Computed values

With HSE06, we obtain for the Na_Ge defect in zinc-blende GeSi (remark: not converged with the cell's size) a ZPL position for hole capture by a center of charge -2 of 0.73 eV.

With HSE06, we obtain for As on O's site in YAG (Y3Al5O12) (Ia-3d) (remark: not checked against measurements) a ZPL position for hole capture by a center of charge -1 of 3.94 eV, a relaxation energy for hole capture in charge state -1 of 1.09 eV, a ⟨ħω⟩ (h⁺ capture, initial q = -1) of 65 meV, a HR factor S, lower limit (h⁺ capture, charge state -1) of 16.7, a ΔE_b (classical, nonradiative hole capture, q = -1) of 1.85 eV and a photoluminescence peak energy for radiative recombination of a valence-band hole with the defect in charge state -1 of 2.85 eV.

Calculations on In on Te's site in alpha-TeO2 (P41212) with r2SCAN with HSE06 band edges yield a ZPL position for hole capture by a center of charge -3 of 2.87 eV, a relaxation energy for hole capture in charge state -3 of 0.91 eV, a ⟨ħω⟩ (h⁺ capture, initial q = -3) of 45 meV, a HR factor S, lower limit (h⁺ capture, charge state -3) of 20.3, a ΔE_b (classical, nonradiative hole capture, q = -3) of 1.04 eV and a full width at half maximum of the emission band at 300 K for hole capture at charge -3 of 0.57 eV.

Calculations on the B_i defect in wurtzite beryllia (P63mc) with r2SCAN with HSE06 band edges (remark: a lower state may be missing; the guest may have taken a host atom's site; an unsure finite-size correction) yield a ZPL position for hole capture by a center of charge +2 of 4.83 eV, a relaxation energy for hole capture in charge state +2 of 3.03 eV and a full width at half maximum of the emission band at 300 K for hole capture at charge +2 of 1.22 eV.

With r2SCAN with HSE06 band edges, we obtain for the As_i defect in GaN (gallium(III) nitride) (remark: a lower state may be missing; an unsure finite-size correction) a no-phonon line energy for electron trapping by the defect in charge state +3 of 1.75 eV, a relaxation energy for electron capture in charge state +3 of 1.47 eV, an average phonon energy ⟨ħω⟩ for electron trapping at a defect of charge +3 of 39 meV, a lower bound to the Huang-Rhys S factor for electron capture at a centre in charge state +3 of 37.5 and a classical electron capture barrier ΔE_b (initial charge +3) of 0.01 eV.

Calculations on the Li_Mo defect in molybdenite (molybdenum(IV) sulfide) (P63/mmc) with r2SCAN+rVV10 with HSE06 band edges (remark: a lower state may be missing) yield a ZPL position for hole capture by a center of charge -2 of 0.95 eV, a relaxation energy for hole capture in charge state -2 of 0.06 eV and a full width at half maximum of the emission band at 300 K for hole capture at charge -2 of 0.13 eV.

With r2SCAN with HSE06 band edges, we obtain for the Fe_Al defect in GaAl7N8 (Cm) (ordered-alloy cell, site 2a, N coordination number 4, mean interatomic distance to these N atoms 1.90 Å) (remark: this method missed its lab check on levels) a ZPL position for hole capture by a center of charge -1 of 3.62 eV, a relaxation energy for hole capture in charge state -1 of 0.60 eV, a ⟨ħω⟩ (h⁺ capture, initial q = -1) of 83 meV, a HR factor S, lower limit (h⁺ capture, charge state -1) of 7.2, a ΔE_b (classical, nonradiative hole capture, q = -1) of 3.80 eV and a full width at half maximum of the emission band at 300 K for hole capture at charge -1 of 0.55 eV.

Calculations on the K_Si defect in alpha-silicon nitride (P31c) (Wyckoff position 6c, coordinated by 4 N at an average distance of 1.74 Å) with r2SCAN with HSE06 band edges yield a ZPL position for hole capture by a center of charge -2 of 3.14 eV, a relaxation energy for hole capture in charge state -2 of 1.97 eV, a ⟨ħω⟩ (h⁺ capture, initial q = -2) of 26 meV, a HR factor S, lower limit (h⁺ capture, charge state -2) of 77.4, a ΔE_b (classical, nonradiative hole capture, q = -2) of 0.17 eV and a full width at half maximum of the emission band at 300 K for hole capture at charge -2 of 0.78 eV.

With r2SCAN with HSE06 band edges + a polaron self-interaction correction, we obtain for Al on Ga's site in α-Ga2O3 (R-3c) a no-phonon line energy for electron trapping by the defect in charge state +1 of 3.89 eV, a relaxation energy for electron capture in charge state +1 of 1.35 eV, an average phonon energy ⟨ħω⟩ for electron trapping at a defect of charge +1 of 56 meV, a lower bound to the Huang-Rhys S factor for electron capture at a centre in charge state +1 of 24.1, a classical electron capture barrier ΔE_b (initial charge +1) of 1.20 eV and a full width at half maximum of the emission band at 300 K for electron capture at charge +1 of 0.72 eV.

Calculations on Pt on Si's site in 3C-SiC (F-43m) with DD-RSH-CAM yield a ZPL position for hole capture by a center of charge 0 of 1.36 eV, a relaxation energy for hole capture in charge state 0 of 0.29 eV, a ⟨ħω⟩ (h⁺ capture, initial q = 0) of 82 meV, a HR factor S, lower limit (h⁺ capture, charge state 0) of 3.5, a ΔE_b (classical, nonradiative hole capture, q = 0) of 1.01 eV and a photoluminescence peak energy for radiative recombination of a valence-band hole with the defect in charge state 0 of 1.08 eV.

Calculations on the Ba_Hf defect in polar orthorhombic hafnium dioxide (Pca21) with HSE06 yield a no-phonon line energy for electron trapping by the defect in charge state -1 of 4.62 eV, a relaxation energy for electron capture in charge state -1 of 1.44 eV, an average phonon energy ⟨ħω⟩ for electron trapping at a defect of charge -1 of 70 meV, a lower bound to the Huang-Rhys S factor for electron capture at a centre in charge state -1 of 20.6, a classical electron capture barrier ΔE_b (initial charge -1) of 1.74 eV and a PL peak position for radiative electron capture by the -1 charge state of 3.17 eV.

With DD-RSH-CAM, we obtain for the Si_P defect in zinc-blende aluminium phosphide (remark: this method missed its lab check on levels) a no-phonon line energy for electron trapping by the defect in charge state 0 of 1.62 eV, a relaxation energy for electron capture in charge state 0 of 0.40 eV, an average phonon energy ⟨ħω⟩ for electron trapping at a defect of charge 0 of 46 meV, a lower bound to the Huang-Rhys S factor for electron capture at a centre in charge state 0 of 8.7, a classical electron capture barrier ΔE_b (initial charge 0) of 0.92 eV and a PL peak position for radiative electron capture by the 0 charge state of 1.22 eV.